clean molybdenum (110) surface, bis(cyclopentadienyl)dihydridomolybdenum adsorbed on a full inhibitor layer of (dimethylamino)trimethylsilane (bound by SiMe3(NMe2) → SiC5H14N* + ½ H2; 2.0 per nm²), supercell area 1.54 nm², p_gas = 10 Pa by transition-state theory on r2SCAN+rVV10 (remark: not checked against measurements; it binds more strongly between the inhibitors; rates may be too high at low temperature; with estimated vibrations) => log10(equilibrium coverage) of the molecularly adsorbed species at 250 °C, as a fraction of sites and with reactions neglected -7.7
a-InGaZnO4 (cooling rate 270 K/ps), 11 O atoms (those within 4 Å of the defect) at an O vacancy holding one H (charge +1; as H on metal; the missing O was bonded to 2 In and 2 Zn; nearest metals Zn at 1.8 Å, Zn at 1.8 Å, In at 2.6 Å, In at 2.7 Å and Ga at 2.8 Å) by r2SCAN meta-GGA (remark: not checked against measurements; a learned potential made the glass; without the cell's charged background, about 0.2 eV higher per unit of positive charge) => initial-state contribution to the mean oxygen 1s binding-energy shift from the same atoms in the absence of the defect 0.12 eV
orthorhombic BaAu [Pnma], structure optimized with r2SCAN, axes chosen so that a > c > b by r2SCAN + Boltzmann transport with a constant mean free path (remark: not checked against measurements) => three-axis-averaged transverse orbital Δρ/ρ(0) at Bℓ = 100 T nm (ℓ the mean free path) 2.4 %, three-axis-averaged transverse orbital Δρ/ρ(0) at Bℓ = 1000 T nm (ℓ the mean free path) 80 %, longitudinal orbital MR ratio [ρ(B) − ρ(0)]/ρ(0) at Bℓ = 100 T nm, three-axis mean 1.3 %, longitudinal orbital MR ratio [ρ(B) − ρ(0)]/ρ(0) at Bℓ = 1000 T nm, three-axis mean 28 %
decomposition of adsorbed CHCHCHCHCHCHCC to adsorbed CHCHCHCC and adsorbed CHCHCH on the Cu(111) surface by harmonic transition-state theory on r2SCAN+rVV10//rev-vdW-DF2 (remark: the same calculation in rev-vdW-DF2 missed its lab check on barriers) => log10 k_fwd (s⁻¹) at 200 °C -2.4, log10 k_fwd (s⁻¹) at 300 °C 0.3, log10 k_fwd (s⁻¹) at 400 °C 2.2, log10 of the site-normalized backward rate constant in s⁻¹ at unit coverages, 300 °C 9.7